First-principles data

Mg2AlF7 [No. 8] | HSE06 | net magnetization 0.00 Bohr magnetons per atom
Ni2OsIr3 [No. 123], spin-restricted | r2SCAN | mass density 18.82 g/cm3 | cohesive energy E_c 6.42 eV per atom | density of states at the Fermi level 1.17 per eV per atom
post-perovskite Mn2O3 [No. 63] | r2SCAN+U | mass density 5.51 g/cm3 | signed distance to the hull of all other phases (positive above) 96 meV/atom; vs measured: Mn2O3 (bixbyite, Tl2O3 type, Ia-3): density = 5.032 g/cm³ (298 K, X-ray density)
CsLiPtS2 [No. 69] | r2SCAN+rVV10 | V/N 23.4 A^3/atom